Calculated properties

crystal  space group  method  computed least direct gap [eV]
scheelite-type BaWO4  I41/a  B3LYP  6.65